{"formula": "N_O near the SiO2/Al0.25Ga0.75N polar-face interfaces", "case": "a-SiO2, 2.2 Å from interface 1 on metal-polar Al0.25Ga0.75N(0001), site with 2 Si neighbours", "xc": "r2SCAN meta-GGA", "remark": "one site in one model; shallow levels aren't counted; includes a wider rearrangement of the stack", "energetically favoured charge state with EF at the top of the Al0.25Ga0.75N valence band [e]": 2, "q(EF = E_CBM), Al0.25Ga0.75N [e]": -1}
{"formula": "O interstitial near where Al2O3 meets the (0001) face of Al0.25Ga0.75N", "case": "0.9 Å into the amorphous Al2O3 from interface 1, the Ga face, (0001), of Al0.25Ga0.75N against Al2O3, bonded to 3 Al at charge +1, bonded to 3 Al at charge -2", "xc": "r2SCAN meta-GGA", "remark": "one site in one model; shallow levels aren't counted; the defect moves or rebonds away from this site", "energetically favoured charge state with EF at the top of the Al0.25Ga0.75N valence band [e]": 0.00, "q(EF = E_CBM), Al0.25Ga0.75N [e]": -2}
{"formula": "interstitial H near the interface of Si3N4 on the polar faces of Al0.25Ga0.75N", "case": "5.7 Å into the amorphous Si3N4 from interface 2, the N face, (000-1), of Al0.25Ga0.75N against Si3N4, bonded to 1 N at charge +1, bonded to 1 Si at charge -1", "xc": "r2SCAN meta-GGA", "remark": "one site in one model; shallow levels aren't counted; the defect moves or rebonds away from this site; its depth differs with its charge", "energetically favoured charge state with EF at the top of the Al0.25Ga0.75N valence band [e]": 1, "q(EF = E_CBM), Al0.25Ga0.75N [e]": -1}